formula & symmetry & system & theory & remark & maximum spin magnetic moment on a single atom [μB] \\
\hline
InGdO$_{3}$(1 0 0) surface & No. 62 & 8.8 Å film & v2-sregTM & - & 6.797 \\
BaN$_{3}$Cl & No. 11 & neutral V$_{N}$ (2-fold site), 30-atom cell & HSE06 & doubtful: the result may have an error that comes from the set-up or the analysis & 0.179 \\
Mg2CuTeO6 & P1 & - & PBEsol & - & 0.609 \\
RuPbTeO$_{6}$ & No. 149 & - & LDA & - & 1.355 \\
β-Al$_{9}$Mn$_{3}$Si & - & - & r2SCAN & doubtful: the moment doesn't fit the electron count, so bands are partly filled on this k-mesh & 1.983 \\
Pd$_{2}$MnO$_{6}$ & No. 162 & - & TASK & - & 3.168 \\
CrVCl$_{4}$I$_{2}$ & No. 12 & - & HSE12 & not the ground state & 3.067 \\
GdCsTe$_{4}$(1 0 0) surface & No. 125 & 13.5 Å film & HSE06 & - & 7.103 \\